surface reaction BH₃* + F* ⟶ BH₂* + HF* on the W(110) slab | RPBE//rev-vdW-DF2 | activation barrier from reactants adsorbed at infinite separation 1.61 eV
reaction Ru(acac)3* + H* → Ru(acac)2* + Hacac* on Ru(0001) precovered with 7.5 H per nm², 1.59 nm² cell, Hacac: acetylacetone (enol), acac: acetylacetonate | RPBE//rev-vdW-DF2 (remark: the barrier may be too low, as DFT didn't follow the whole path; DFT didn't follow the whole path) | activation barrier from reactants adsorbed at infinite separation 1.65 eV
reaction Ir(EtCp)(cod)* + O* → Ir(cyclo[C(CHCH3)CHCHCHCH])(cod)* + OH* on Ir(111), cod: 1,5-cyclooctadiene | rev-vdW-DF2 (remark: this method missed its lab check) | activation barrier from reactants adsorbed at infinite separation 1.28 eV
surface reaction CH₃CH(CH)NC(CH₃)N* + O* ⟶ CH₃CH(C)NC(CH₃)N* + OH* on the Co(0001) slab | optB88-vdW//rev-vdW-DF2 (remark: the same calculation in rev-vdW-DF2 missed its lab check) | activation barrier from reactants adsorbed at infinite separation 1.43 eV
surface reaction CH₂CHCHCH₂* + O* ⟶ CH₂CHCCH₂* + OH* on the Rh(111) slab | rev-vdW-DF2 (remark: this method missed its lab check) | activation barrier from reactants adsorbed at infinite separation 1.40 eV
the reaction acac* + N2H4* → Hacac* + NH2NH* on Cu(111), Hacac: acetylacetone (enol), acac: acetylacetonate | RPBE//rev-vdW-DF2 (remark: a lower minimum lies just before the saddle) | activation barrier from reactants adsorbed at infinite separation 0.38 eV
TiI₄* + AlCl₃* → AlCl₃I* + TiI₃* on Al₃Ti(110) (Al termination) | rev-vdW-DF2 (remark: this method missed its lab check; the program warned about an electronic state; only an estimate, as no saddle converged) | activation barrier from reactants adsorbed at infinite separation 1.45 eV
the reaction RhF6* + Si* → RhF5* + SiF* on Si-terminated MnP-type RhSi(011) (axes b < a < c) | RPBE//rev-vdW-DF2 (remark: the path may rise further; a lower minimum lies just before the saddle; only an estimate, as no saddle converged) | activation barrier from reactants adsorbed at infinite separation 0.10 eV